Simulation summary

Compound  Symmetry  Theory  Effective mass of electrons [m₀]
C8H8DyNO9  P-1  r²SCAN+rVV10  4.40
Li4HfS4  C2/m  DFT-r2SCAN  0.64